Computed values

* MgZrIrAl (F-43m), (110) surface, 6.8 Å film: DFT (r2SCAN) work function 3.81 eV